DFT results

## Cu₂O(100) surface bearing 5.6 bridging OH groups per nm², representing the native oxide of copper, reaction MoO2Br2 → MoO2Br* + Br* (with one of the surface's OH pulled off it and onto the Mo), supercell area of 1.43 nm²
HSE06-D3(BJ)//r2SCAN+rVV10 results
remark: r2SCAN+rVV10 missed its lab check on barriers; an electron probably moves on adsorption
activation barrier from the adsorbed state: 0.47 eV

## O vacancy in the vicinity of the a-In₃GaZn₂O₈/a-HfO₂ interface, site in the amorphous HfO₂ film, 3.4 Å off interface 2, CN = 4 (Hf), electron chemical potential at the a-In₃GaZn₂O₈ VBM, with respect to O₂ molecules
HISS results
remark: one site in one model; a lower structure may be missing; not checked against measurements
defect formation energy in charge state +2: -2.34 eV